First-principles data

| Compound | Space group | System | Theory | Remark | Result | measured |
|---|---|---|---|---|---|---|
| C14H24Pb2 | C2/m | - | PET-MAD-S 1.6+D3(BJ) (machine-learned potential) | - | lowest zone-centre optic mode frequency (negative when imaginary) 39.15 cm-1 | - |
| cubic GaAu2Mg | Fm-3m | constrained to the MgAu2Al lattice | DFT-PBEsol | - | average DOS within approximately ±0.2 eV of the Fermi level 0.276 states/eV per atom | - |
| Ru7Pt | P-6m2 | - | GFN1-xTB (tight binding) | without LO-TO splitting | highest optical phonon frequency at Γ 229 cm-1 | - |
| cubic CrCaO3 | Pm-3m | - | PBEsol+DMFT | not the ground state | maximum dynamically screened moment of a d shell in the paramagnetic state 1.606 μ_B; maximum short-time (τ = 0) d-shell moment 2.236 μ_B; quasi-particle mass in units of the bare band mass 3.111 | - |
| cubic Mo2Ti | Fd-3m | - | EAM (force field) | without LO-TO splitting | highest optical phonon frequency at Γ 322 cm-1 | - |
| rhombohedral ZnSe | R-3m | - | MVS | - | average electron effective mass 0.26 m_0 | ZnSe (F-43m): electron mass = 0.14 m_e (298 K) |
| Mg2AlSbN4 | Pmn21 | -0.75% uniaxial strain along [001] | DFT-r2SCAN | - | computed minimum direct band gap 2.287 eV | - |
| rhombohedral OsLiCl6 | R-3m | under an applied pressure of 1 GPa | AM05 | - | volume 26.9 Å³ per atom | - |
| Al2PAs | P-4m2 | - | DFT-r2SCAN | without LO-TO splitting | highest optical phonon frequency at Γ 449 cm-1 | - |
| InSb | Pmna | - | DFT-r2SCAN | - | crystal density 6.974 g/cm3; mean nearest-neighbor separation 3.029 Å; lattice parameter a 5.811 Å; b lattice parameter 24.55 Å; c lattice constant 3.159 Å; average distance from the In site to its 6 nearest neighbors 3.168 Å | InSb (F-43m): density = 5.78 g/cm³ (300 K) |
| rhombohedral Fe8VHf3 | R3m | - | DFT-r2SCAN | doubtful | magnetic moment 1.15 Bohr magnetons per atom | - |
| tetragonal AlZn2Nb | P4/mmm | - | DFT-PBEsol | - | volume 14.8 Å³ per atom | - |